Computed values

Ag$_3$FrNa$_2$Sb$_2$ [R$\bar{3}$m, #166] by DFT-PBEsol -> ΔE$_f$ -0.3 eV per atom
U4ReOsAl6 [P-3m1] by DFT (LDA) -> atomic volume 17 A^3/atom
AlIn$_4$N$_4$Sb [R3m, #160], (0001) in-plane biaxial strain of +2% by DFT-r2SCAN -> DOS within ~0.2 eV of E$_F$ 0.139 states/eV per atom, E$_{strain}$ 8.960 meV atom⁻¹, mean in-plane normal stress in the tension-positive convention 4.074 GPa
Al$_4$Co$_2$NiRu [P4/mmm, #123], (100) in-plane biaxial strain of +2.4% by DFT-r2SCAN -> magnetic moment per atom 0.1 μB/atom
W4Te7S [Pm], -0.75% biaxial strain in the (001) plane by HSE06+D3(BJ) -> DOS within ~0.4 eV of E$_F$ 0.133 states/eV per atom
AlCr$_3$MnSe$_8$Zn [R3m, #160] by DFT-r2SCAN -> atomic volume 21 A^3/atom
Ga$_2$MgPt$_4$Zr [Amm2, #38], (001) in-plane biaxial strain of +2% by DFT-PBEsol -> atomic volume 16 A^3/atom
Li2CaY3S6 [C2/m] by DFT-r2SCAN -> ΔE$_f$ -2.2 eV per atom
CCr$_4$NZn$_2$ [P$\bar{3}$m1, #164] by DFT-r2SCAN (remark: doubtful: the cells may be in different spin or electronic states, so their differences needn't come from the stated change) -> c$_{44}$ 123.4 GPa
Cs$_2$H$_6$Pd [Fm$\bar{3}$m, #225] by SOGGA -> static k value 6
CoPt$_5$Si$_3$ [I$\bar{4}$m2, #119] by DFT-PBEsol (remark: without LO-TO splitting) -> ω$_{max}$(Γ) 427 cm-1
Ir$_4$Ni$_3$V [I4/mmm, #139] by DFT-r2SCAN -> c$_{33}$ 383.2 GPa, c$_{44}$ 185.7 GPa, ν (Hill average) 0.292, longitudinal sound speed in the polycrystalline material 5.494 km s⁻¹, shear sound speed (polycrystalline) 2.979 km s⁻¹, Debye temperature Θ$_D$ from the average sound velocity 424.3 K
cubic perovskite CsF$_3$Mg, input structure in space group P4/mbm by DFT-HSE06 -> crystallographic density D$_x$ 4.766 g/cm^3, avg. NN distance r$_{NN}$ 2.280 Å, a-axis length 4.210 Å, shortest Mg nearest-neighbor distance 2.105 Å
As$_3$Ga$_4$N [Cm, #8] by DFT-r2SCAN -> atomic volume 20 A^3/atom
AlCo$_8$Ir$_4$TaTi$_2$ [Fmm2, #42] by DFT-r2SCAN -> DOS within ~0.4 eV of E$_F$ 0.732 states/eV per atom, spin polarization near E$_F$ -60.90 %, maximum local spin moment 1.764 μ_B
L12 Pd$_3$Ti [Pm$\bar{3}$m, #221], (111) in-plane biaxial strain of -1% by DFT-r2SCAN -> DOS within ~0.2 eV of E$_F$ 0.482 states/eV per atom, average band velocity magnitude at E$_F$ 2.321 10⁵ m/s, E$_{strain}$ 3.974 meV atom⁻¹, mean in-plane normal stress in the tension-positive convention -4.231 GPa
LaPd$_2$ [Fd$\bar{3}$m, #227] by TPSS -> ΔE$_f$ -0.8 eV per atom
BiPd$_2$Te [P$\bar{6}$m2, #187], +2.4% strain along [1$\bar{1}$00], no Poisson relaxation by DFT-PBEsol -> DOS within ~0.2 eV of E$_F$ 0.530 states/eV per atom, average band velocity magnitude at E$_F$ 5.718 10⁵ m/s, E$_{strain}$ 5.269 meV atom⁻¹, tension-positive uniaxial stress 3.171 GPa
Ti4IrNiAl6 [Imm2] by MACE-MPA-0 (machine-learned potential) -> atomic volume 15 A^3/atom
Sr2SiO4 [I4/mmm] by SevenNet-0 (machine-learned potential) -> atomic volume 12 A^3/atom
HfNbS$_6$Sn [P$\bar{3}$1m, #162] by DFT (LDA) -> calculated band-gap energy 0.0 eV
AuIO$_2$Sr$_2$ [R$\bar{3}$m, #166] by vdW-DF (remark: doubtful) -> average electron effective mass 0.60 mₑ
O$_8$TaV$_3$ [R$\bar{3}$, #148] by MACE-MPA-0 (machine-learned potential) (remark: doubtful: it relaxed to a cell whose proportions differ from the given one's by over 8%) -> c$_{11}$ 278.4 GPa, c$_{12}$ 245.2 GPa, c$_{13}$ 225.0 GPa, c$_{33}$ 334.6 GPa, c$_{44}$ 72.71 GPa
CoPb$_8$ [P$\bar{6}$2m, #189] by PET-OMat-S (machine-learned potential) -> c$_{44}$ 13.33 GPa, ν (Hill average) 0.448